## PbSnAs2, two-dimensional crystal
PBE+D3(BJ) results
average two-dimensional elastic modulus E2D: 54.30 N/m

## GaSe, two-dimensional crystal
DFT-PBE results
average two-dimensional elastic modulus E2D: 66.23 N/m